Calculated properties

Crystal	Space group	System	Theory	Remark	Result
polar Pca2_1 ZrO2(001) slab between the (110) faces of two niobium electrodes shorted together	-	ferroelectric thickness 8 cation layers, mismatch strain applied to the bcc Nb metal, abrupt junctions, one domain, P referred to centrosymmetric cubic fluorite	PBEsol with a finer k-mesh on r2SCAN+rVV10 geometries	the same calculation in r2SCAN+rVV10 missed its lab check; includes any change in the interface's bonding	Φ_n(P away from electrode) − Φ_n(P toward electrode) 0.25 eV
2×1-reconstructed Si(001), otherwise H-terminated	-	reaction Si3H8(g) → Si2H5* + SiH3* (dissociative adsorption) at the two atoms of one dimer (bare Ge and bare Ge), 2.36 nm² surface cell	transition-state theory on r2SCAN+rVV10	this method missed its lab check on barriers	log10 of the reaction rate per free site in s⁻¹ from the gas at 1 Torr and 400 °C 0.7; log10 of the reaction rate per free site in s⁻¹ from the gas at 1 Torr and 600 °C 0.6; log10 of the reaction rate per free site in s⁻¹ from the gas at 1 Torr and 800 °C 0.6; log10 of the reaction rate per free site in s⁻¹ from the gas at 1 Torr and 1000 °C 0.6; log10 k (s⁻¹) for barrier crossing from the adsorbed state, 400 °C 8.3; log10 k (s⁻¹) for barrier crossing from the adsorbed state, 600 °C 9.0
amorphous InGaO_x (In/Ga = 1/1)	-	In atom (bonded to 5 O; to 6 O without the defect; 2.61 Å from the defect) at an O vacancy holding one H (charge -1; as H on metal; the missing O was bonded to 4 In; nearest metals In at 2.1 Å, In at 2.3 Å, In at 2.3 Å, In at 2.6 Å and Ga at 3.1 Å)	r2SCAN	such values missed their lab check, which had only other elements; a learned potential made the glass; it may ionize in a larger cell; metals trap two of the electrons, and in HSE06 such forms are almost never as stable as charge +1	¹¹⁵In quadrupolar coupling constant C_Q -334 MHz; quadrupolar asymmetry 0.66
amorphous InGaZnO4 of low density (4.75 g/cm³)	-	O atom (bonded to 1 In, 1 Ga and 1 Zn; 2.79 Å from the defect) at an O vacancy (charge +2; the missing O was bonded to 1 In, 1 Ga and 1 Zn; nearest metals In at 2.3 Å, Zn at 2.4 Å, Ga at 2.7 Å, Zn at 2.9 Å and Zn at 3.5 Å)	r2SCAN	such values missed their lab check; a learned potential made the glass; includes a lasting rearrangement of the glass	¹⁷O quadrupolar coupling constant C_Q 4.48 MHz; quadrupolar asymmetry 0.60
gaseous La(SiH3)3	-	name: tris(silyl)lanthanum	ωB97X-D3(BJ)	-	vibrational zero-point energy 1.871 eV
gaseous Sn(allyl)Cl3	-	-	PBE0-D3(BJ)	-	magnitude of the dipole moment 3.42 D; highest occupied molecular orbital eigenvalue, ε_HOMO -7.76 eV; calculated ΔE_HOMO-LUMO 5.54 eV; zero-point correction 193.9 kJ mol⁻¹; absolute entropy at 298 K (standard state) 443 J/(mol K); harmonic wavenumber of the strongest infrared band 382 cm-1
fluorinated monoclinic HfO2(001), with 7.6 bridging F per nm²	-	-	r2SCAN+rVV10	one of several forms of this termination; the surface is metastable, as it has a lower form; a thin slab's edges, which may be those of its other face	E_VBM vs. vacuum level -8.08 eV; absolute CBM position (vacuum level at 0) -3.29 eV
bare bixbyite In2O3(111)	-	top In atom (originally bonded to 5 O) carrying 3 Cl and 2 py (the surface has 3 H on its O atoms; py = pyridine), 1.78 nm² cell	r2SCAN+rVV10	a state may be metastable	q_Bader(In) 1.81 e; sum of the Bader charges of the ligands -1.79 e; outward atomic displacement of In 2.49 Å; length of the shortest bond between In and a surface atom 2.12 Å; number of bonds anchoring the indium atom to the surface that remain 1
Al	Fm-3m	Cu-B pair (Cu on Al's site and interstitial B), 108-site supercell, 3.59 Å apart, sharing 3 host neighbours, B beside 6 Al	r2SCAN	not checked against measurements; may not be converged with the k-mesh	pair binding energy (positive when binding is favorable) 0.059 eV
gas-phase oxidative addition Ru(C2H5)Cp(CO) + CH3CH2I → Ru(C2H5)2CpI(CO)	-	-	PW6B95-D3(BJ)//ωB97X-D3(BJ)	the same calculation in ωB97M-V missed its lab check on activation energies; backside and radical paths weren't searched	enthalpy of the singlet transition state relative to the separated reactants at 298 K 91.9 kJ mol⁻¹
an O vacancy near the interface of amorphous ZrO2 on amorphous Al2O3	-	4.2 Å into the amorphous Al2O3 from interface 2, at a site bonded to 3 Al	HSE06	one site in one model	net spin moment of the cell at charge 0 0.00 μ_B; shortest Al-Al distance across the vacancy in charge state 0 2.73 Å
the transition state of the gas-phase reaction MoOCl4 + Si(OCH3)(OSiH3)3 → MoO(OSi(OSiH3)3)Cl3 + CH3Cl	-	singlet path; second reactant: a molecular model of a methoxy group; surface modeled: silica	ωB97X-D3(BJ)	-	absolute value of the imaginary frequency 617 cm-1; Hirshfeld fragment charge (first reactant) -0.13 e
SiMeCl3 adsorbed on a free monolayer of MoS2	-	adsorbed without dissociation, 0.72/nm²	RPBE-D3//r2SCAN+rVV10	not checked against measurements	electronic adsorption energy ΔE_ads, exothermic negative -0.43 eV
amorphous InZnO_x (In/Zn = 1/2)	-	Zn atom (bonded to 4 O; 3.92 Å from the defect) at interstitial H (charge -1; as H on metal; nearest metals Zn at 1.6 Å, Zn at 1.8 Å, Zn at 2.3 Å, Zn at 3.1 Å and In at 3.3 Å)	HSE06 on r2SCAN geometries	such values missed their lab check; a learned potential made the glass; usually not the lowest form at this charge; includes a lasting rearrangement of the glass	⁶⁷Zn NMR quadrupolar coupling parameter C_Q -23.7 MHz
Br adatom on a bare Ir(111) slab	-	adsorbate surface density 0.98 × 10¹⁸ m⁻²	rev-vdW-DF2	the same calculation in r2SCAN+rVV10 missed its lab check	electronic adsorption energy ΔE_ads, exothermic negative -3.00 eV; adsorption energy relative to ½ Br2 -1.76 eV
aqueous equilibrium [MoO3(H2SiO4)]²⁻ + H4SiO4 + H2O ⇌ [MoO3(H3SiO4)2(H2O)]²⁻	-	ligand, in any protonation state: silicate	LC-ωPBE-D3(BJ)/SMD//B3LYP-D4 with no outer waters	not checked against measurements, and ωB97M-V/SMD's mean absolute error on binding constants is 8.1 log units	common logarithm of the reaction equilibrium constant at 25 °C -2.9